Calculated properties

| Crystal | System | Functional | Remark | Result |
|---|---|---|---|---|
| missing O atom near the interface of amorphous La2O3 with amorphous SiO2 | 0.3 Å into the amorphous SiO2 from interface 1, total charge +1, reaction: H in the O vacancy → the vacancy + H on a nearby anion | HSE06 + transition-state theory with a kT/h prefactor | one path at one site in one model; not checked against measurements | log10 of the forward rate constant (s⁻¹) from the ZPE-corrected barrier at 125 °C -9.9; log10 of the forward rate constant (s⁻¹) from the ZPE-corrected barrier at 400 °C -0.3 |
| a Si dangling bond (backed by two Si and one O) near the interface of SiO2 on Si(001) | 1.2 Å into the Si from interface 1, total charge -1, reaction: Si-H → bare Si + H in a nearby bond | HSE06 + transition-state theory with a kT/h prefactor | one path at one site in one model; a carrier stays in the bands, so the reacting atoms have another charge; this method missed its lab check | log10 of the forward rate constant (s⁻¹) from the ZPE-corrected barrier at 125 °C -23.1; log10 of the forward rate constant (s⁻¹) from the ZPE-corrected barrier at 400 °C -8.2; log10 kr (s⁻¹, ZPE-corrected, T = 125 °C) 7.1; log10 kr (s⁻¹, ZPE-corrected, T = 400 °C) 9.7 |
| threefold-coordinated Si atom with one dangling bond and three N neighbours, near the interface between Si3N4 and the polar faces of Al0.25Ga0.75N | 1.0 Å into the amorphous Si3N4 from interface 2, the N face, (000-1), of Al0.25Ga0.75N against Si3N4, total charge 0, reaction: among the atoms of Si• + HCl, a step that breaks N-Si and Si-H and forms N-H and Si-Cl | r2SCAN + transition-state theory with a kT/h prefactor | one path at one site in one model; a more direct path may be much lower; not checked against measurements | log10 of the forward rate constant (s⁻¹) from the ZPE-corrected barrier at 125 °C -1.1; log10 of the forward rate constant (s⁻¹) from the ZPE-corrected barrier at 400 °C 4.9 |
| SiO2 on fully strained Si0.75Ge0.25(001) (a∥ = a_Si) | Si dangling bond (backed by two Si and one Ge, a centre of the Pb family) near the interface, 0.9 Å into the Si0.75Ge0.25 from interface 1, total charge 0, reaction: Si-H + HF → Si-F + H2 | HSE06 + transition-state theory with a kT/h prefactor | one path at one site in one model; not checked against measurements | log10 of the forward rate constant (s⁻¹) from the ZPE-corrected barrier at 125 °C -5.8; log10 of the forward rate constant (s⁻¹) from the ZPE-corrected barrier at 400 °C 2.1 |
| regular Al-O bond near the interface of Al2O3 on Al0.25Ga0.75N(0001) | 1.6 Å into the amorphous Al2O3 from interface 1, the Ga face, (0001), of Al0.25Ga0.75N against Al2O3, total charge 0, reaction: among the atoms of Al-O + H2O, a step that breaks Ga-O, O-Al, O-Al, Al-O and O-H and forms Ga-O, Al-O, O-H, O-Al, Al-O, Al-O and Al-O | HISS + transition-state theory with a kT/h prefactor | one path at one site in one model; a more direct path may be much lower; not checked against measurements | log10 of the forward rate constant (s⁻¹) from the ZPE-corrected barrier at 125 °C 5.4; log10 of the forward rate constant (s⁻¹) from the ZPE-corrected barrier at 400 °C 8.7; log10 kr (s⁻¹, ZPE-corrected, T = 125 °C) -2.4; log10 kr (s⁻¹, ZPE-corrected, T = 400 °C) 4.1 |
| trivalent Si center back-bonded to two N atoms and one O atom near the Si(001)/Si2N2O interface | 3.5 Å into the amorphous Si2N2O from interface 1, total charge 0, reaction: Si• + H2O → Si-OH + H | r2SCAN + transition-state theory with a kT/h prefactor | one path at one site in one model; the released atom ends up bonded, not free; not checked against measurements | log10 of the forward rate constant (s⁻¹) from the ZPE-corrected barrier at 125 °C 1.0; log10 of the forward rate constant (s⁻¹) from the ZPE-corrected barrier at 400 °C 6.1; log10 kr (s⁻¹, ZPE-corrected, T = 125 °C) -3.0; log10 kr (s⁻¹, ZPE-corrected, T = 400 °C) 3.7 |
| V_O near the interfaces of a HfO2/SiO2 bilayer on Si(001) | 1.1 Å into the amorphous SiO2 from interface 1, the upper (001) face of Si against SiO2, total charge 0, reaction: Si-Si + HF → Si-F + H-Si | HSE06 + transition-state theory with a kT/h prefactor | one path at one site in one model; may include a change elsewhere in the stack; not checked against measurements | log10 of the forward rate constant (s⁻¹) from the ZPE-corrected barrier at 125 °C 2.7; log10 of the forward rate constant (s⁻¹) from the ZPE-corrected barrier at 400 °C 7.1; log10 kr (s⁻¹, ZPE-corrected, T = 125 °C) -31.2; log10 kr (s⁻¹, ZPE-corrected, T = 400 °C) -13.0 |
| missing O atom near the interface of amorphous Al2O3 with amorphous InGaZnO4 | 1.6 Å into the amorphous InGaZnO4 from interface 2, total charge +1, reaction: H in the O vacancy → the vacancy + H on a nearby anion | HISS + transition-state theory with a kT/h prefactor | one path at one site in one model; not checked against measurements | log10 of the forward rate constant (s⁻¹) from the ZPE-corrected barrier at 125 °C -9.2; log10 of the forward rate constant (s⁻¹) from the ZPE-corrected barrier at 400 °C 0.1 |